{"formula": "the gas-phase dissociative ionization e⁻ + ZnH(NEt2) → ZnH⁺ + NEt2 + 2 e⁻", "xc": "PBE0-D3(BJ)//ωB97X-D3(BJ)", "remark": "not checked against measurements", "0 K thermochemical limit for the reaction [eV]": 10.82}
{"formula": "transition state of the gas-phase ligand exchange SiH3N(CH3)2 + SiH3N(CH3)2 → SiH2(N(CH3)2)2 + SiH4", "case": "singlet reaction channel", "xc": "ωB97X-D3(BJ)", "Si···H separation in the nascent bond [Å]": 1.63, "Mayer bond index for the forming Si-H bond": 0.57}
{"formula": "Si", "sg": "No. 227", "case": "interstitial Ag at the 30° Shockley partial, Burgers vector 1/6⟨112⟩, line along ⟨110⟩, glide plane (111), core structure: glide set, with its core atoms paired along the line, one defect per 15.4 Å of line", "xc": "HSE06 on r2SCAN geometries", "remark": "the same calculation in r2SCAN missed its lab check", "defect–dislocation binding energy at EF = EV + 0.16 eV, positive for attraction [eV]": 1.33, "defect–dislocation binding energy at EF = EV + 1.11 eV, positive for attraction [eV]": 1.51}
{"formula": "substitutional N at the O site in amorphous InGaZnO4 quenched at 3 K/ps", "case": "O site, original bond lengths 1.82 Å (Ga), 1.91 Å (Zn), 2.07 Å (In)", "xc": "r2SCAN meta-GGA", "remark": "a learned potential made the glass; not checked against measurements, and a related check on crystals missed; one site in one model; in a larger cell the conduction band may take its electrons", "(+/-) thermodynamic transition level above the valence band edge [eV]": 1.01}
{"formula": "5-atom W cluster on bare WC(0001), ending in W", "case": "prior to any reaction with the substrate", "xc": "RPBE", "remark": "the same calculation in r2SCAN+rVV10 missed its lab check", "energy of the heaped or upright form less the flat-lying form [eV]": 0.84}
{"formula": "amorphous In-Ga-Zn-O (In:Ga:Zn = 10:1:1)", "case": "In atom (bonded to 6 O at 2.10 to 2.43 Å), quenched structure 3, no defects", "xc": "r2SCAN with semicore states", "remark": "such values missed their lab check, which had only other elements; a learned potential made the glass", "¹¹⁵In quadrupolar coupling constant C_Q [MHz]": 274}
{"formula": "wurtzite Ga0.75Sc0.25N alloyed with In at 16.7% of the cation sites", "case": "stress-free, single Ga28Sc12In8N48 special quasirandom structure, collective polarization reversal through the hexagonal-BN-like intermediate", "xc": "r2SCAN+rVV10", "mean anion displacement relative to the cations [Å]": 1.238, "path-averaged effective charge of an anion [e]": -2.99}
{"formula": "AlF3(s)", "sg": "R-3c", "case": "etch reaction AlF3(s) + PMe3(g) → AlF3(PMe3)(g)", "xc": "rev-vdW-DF2//r2SCAN+rVV10", "remark": "only r2SCAN+rVV10 has a lab check's verdict", "overall reaction energy, normalised to the number of atoms removed [eV]": 1.33}
{"formula": "cleavage of the Fe(CO)2–NO bond in gas-phase Fe(CO)2(NO)", "xc": "B2GP-PLYP-D3(BJ)//ωB97X-D3(BJ)", "remark": "not checked against measurements; the double hybrid and the other functionals disagree; spin-contaminated", "0 K bond dissociation energy [eV]": 1.02}
{"formula": "oxidative addition Pt(CH2CHCH2)2(g) + Si2H6(g) → Pt(CH2CHCH2)2(SiH3)2(g)", "xc": "PBE0-D3(BJ)//ωB97X-D3(BJ)", "remark": "the same calculation in ωB97M-V missed its lab check on transition metals' reaction enthalpies", "ΔH_rxn at 298 K [kJ/mol]": -72.6}
{"formula": "wet-etch step in which HBr in water breaks the In-As bond of the InAs cluster model InCl2(H2O)-AsH2", "case": "reactants plus 3 explicit H2O, preformed etchant complex conc. 1 M, incoming group attaches to the metal first", "xc": "r2SCAN-D4/SMD//B3LYP-D4", "remark": "this method missed its lab check; the change with temperature is unreliable; the metal has fewer neighbors than in many solids, so may react far more easily than its film; the metal may hold too few waters; ωB97M-V's barriers on metals are below measured ones", "log10 of the Eyring rate constant per bond (s⁻¹) at 80 °C and 1 M preassociated etchant": 6.1}
{"formula": "gas-phase dissociation GeMe2(NMe2) → GeMe2 + NMe2", "xc": "B2GP-PLYP-D3(BJ)//ωB97X-D3(BJ)", "remark": "not checked against measurements; a structure keeps a stray imaginary mode", "0 K bond dissociation energy [eV]": 2.09}
{"formula": "α-cristobalite SiO2(101) surface with a single-silanol density of 4.9 nm⁻²", "case": "reaction O-HfCl3* + H2O + H2O → O-HfCl2(OH)* + HCl + H2O (co-reactant's ligand exchange; following O-H* + HfCl4 → O-HfCl3* + HCl; the grafted Hf is bonded to one O and one OH of the surface), 1.63 nm² slab cell", "xc": "rev-vdW-DF2//r2SCAN+rVV10", "remark": "r2SCAN+rVV10 missed its lab check on barriers; a lower path may exist; the saddle may be that of another motion", "ΔE‡ (from the adsorbed state) [eV]": 1.25, "relative energy of the transition state (zero = separated reactants) [eV]": -0.47, "activation energy of the reverse reaction starting from the adsorbed products [eV]": 0.11, "effective energy barrier including the desorption step (largest climb from any state to any later state) [eV]": 1.93}
{"formula": "gas-phase conversion of Co(CH2CHCH2)(CO)3 to CoCl(CO)3 via protonolysis by HCl with release of CH3CHCH2", "xc": "CCSD(T)//ωB97X-D3(BJ)", "remark": "the same calculation in ωB97M-V missed its lab check on activation energies; a large T1 diagnostic; part of the path wasn't followed, so the barrier may be higher; its basis overbinds saddles with such heavy atoms, so the barrier is probably too low", "singlet TS enthalpy relative to isolated reactants (T = 298 K) [kJ/mol]": 93.1}
{"formula": "an extra Ga atom in amorphous SiBCN with 8% H", "case": "Fermi level at mid-gap", "xc": "r2SCAN meta-GGA", "remark": "not checked against measurements; the glass is a bond-switching model; the guest binds to a flaw of the glass in some cells", "ground-state charge state [e]": 1}
{"formula": "amorphous In-Ga-Zn-O (In:Ga:Zn = 4:2:3)", "case": "In atom (bonded to 4 O; 3.39 Å from the defect) at an O vacancy (charge +2; the missing O was bonded to 2 In, 1 Ga and 1 Zn; nearest metals In at 2.0 Å, Zn at 2.3 Å, Ga at 2.3 Å, In at 2.7 Å and In at 3.4 Å)", "xc": "r2SCAN meta-GGA", "remark": "not checked against measurements; a learned potential made the glass; the structure isn't a minimum in HSE06; without the cell's charged background, about 0.2 eV higher per unit of positive charge; with the core hole its sign may differ", "initial-state In 1s core-level binding energy shift relative to the In average in the defect-free film [eV]": 0.47, "defect-induced initial-state shift in the In 1s binding energy of the same atom [eV]": 0.15}
{"formula": "a-Al2O3 with an OH site density of 7.2 sites/nm²", "case": "reaction O-H* + MoCl5 → O-MoCl4* + HCl at a full inhibitor layer of methanesulfonic acid (bound by MeSO3H + OH* → CH3SO3* + H2O; 3.6 per nm²), less one molecule per cell,, lateral cell area: 1.11 nm²", "xc": "r2SCAN+rVV10", "remark": "one patch of a glass that a learned potential made; the slab has a lower form", "d(H–Cl) of the reacting pair at the TS [Å]": 1.49, "d(Mo–O) of the reacting pair at the TS [Å]": 1.87, "d(O–H) of the reacting pair at the TS [Å]": 1.28, "d(Mo–Cl) of the reacting pair at the TS [Å]": 2.83}
{"formula": "gas-phase reaction TaCl5 + SiH4 → TaHCl4 + SiH3Cl", "xc": "r2SCAN-D4//PBE0-D3(BJ)", "remark": "not checked against measurements", "single-step enthalpy barrier at 298 K from separated reactants [kJ/mol]": 73.6}
{"formula": "Si-F cleavage reaction between the OH⁻ anion and halogen-etched silicon in aqueous media (cluster model: Si(SiH3)3-F)", "case": "1 further explicit water, etchant at 1 mol/L, associative path", "xc": "PBE0-D3(BJ)/SMD//B3LYP-D4", "remark": "this method missed its lab check; rough, as its top isn't a saddle; with so few waters the separated reactants lie too high, so the etchant seems too reactive", "Gibbs energy of activation at 25 °C taken as the largest increase from the reactants or any preceding minimum [kJ/mol]": 33.1, "common logarithm of the transition-state theory (TST) rate per bond per second in 1 molar etchant at 25 °C": 7.0}
{"formula": "monoclinic ZrO2", "sg": "P21/c", "case": "interstitial Mn", "xc": "r2SCAN with HSE06 band edges", "remark": "a lower state may be missing; less sure for a partly filled d or f shell; an unsure finite-size correction; the host's gap may be too narrow", "(4+/3+) thermodynamic transition level above the valence band edge [eV]": 0.73, "(4+/3+) thermodynamic transition level below the conduction band edge [eV]": 4.48}
{"formula": "Ge(100)-(2×1):OH,H with one OH and one H per dimer and the OH groups aligned along one side of the row", "case": "reaction O-H* + Hf(NEtMe)4 → O-Hf(NEtMe)3* + HNEtMe (first ligand exchange), 1.28 nm² slab cell", "xc": "rev-vdW-DF2//r2SCAN+rVV10", "remark": "r2SCAN+rVV10 missed its lab check on barriers; no saddle was found; the barrier from the intact adsorbed state is unknown", "effective energy barrier including the desorption step (largest climb from any state to any later state) [eV]": 0.48}
{"formula": "reaction of the F⁻ anion with SiF3–OSiH3 (model compound for SiO2) that cleaves the Si–O linkage in water", "case": "3 added explicit waters, c(etchant) = 1 mol/L, along the associative path", "xc": "r2SCAN-D4/SMD//B3LYP-D4", "remark": "this method missed its lab check; the change with temperature is unreliable; rough, as its top isn't a saddle", "common logarithm of the transition-state theory (TST) rate per bond per second in 1 molar etchant at 80 °C": 4.9}
{"formula": "Ni_Si defect in the topmost plane of the Si-terminated (10-12) surface of TaSi2", "case": "Ni moves off-site on relaxation", "xc": "rev-vdW-DF2", "remark": "this method missed its lab check on pure metals", "Ni-for-Si replacement energy (reference states: ferromagnetic solid for Ni, elemental solid for Si) [eV]": 1.31, "solute segregation energy (zero at the corresponding site 4.2 Å deep, negative where this site is more stable) [eV]": 0.30}
{"formula": "the gas-phase dissociative electron attachment e⁻ + HfCl3Br → HfCl3⁻ + Br", "xc": "PBE0-D3(BJ)//ωB97X-D3(BJ)", "remark": "not checked against measurements", "0 K thermochemical limit for the reaction [eV]": 3.31}